Computed values

[r²SCAN+rVV10] KGeO6I(11-20) [P312], 7.6 Å film: theoretical band gap = 1.37 eV